Task: estimate the DFT (r2SCAN) result for rhombohedral Hf4 N8 Nb1 Sc3 in R-3m, no. 166.
Answer: plasma frequency ω_p 5.36 eV, rms Fermi velocity ⟨v_F²⟩^(1/2) 7.36 ×10⁵ m/s, λ × ρ_0 13.1 ×10⁻¹⁶ Ω m², lowest free-carrier plasma energy 5.24 eV, largest principal value of ω_p 5.57 eV and best-axis ρλ 12.2 ×10⁻¹⁶ Ω m²

Q: What does DFT (r2SCAN) give for monoclinic Ba2 Ir1 La1 O6 in C2/m, no. 12?
A: The enthalpy of formation is -2.5 eV atom⁻¹.

Q: What does r2SCAN+U give for monoclinic La2 O6 Pu1 Rb3 in C2/m, no. 12?
A: The average QTAIM charge of Rb is 0.80 e, the average QTAIM charge of La is 2.04 e, the average QTAIM charge of Pu is 2.02 e and the average QTAIM charge of O is -1.42 e.

Task: estimate the DFT (r2SCAN) result for K2Zn(SO4)2·6H2O Tutton salt.
Answer: magnitude of the Zn quadrupole coupling constant 11.9 MHz, highest ν_NQR(Zn) 3.53 MHz, EFG tensor eigenvalue V_zz for S -0.73 ×10²¹ V/m², asymmetry parameter η of the S EFG tensor 0.48, magnitude of the S quadrupole coupling constant 1.22 MHz and highest ν_NQR(S) 0.634 MHz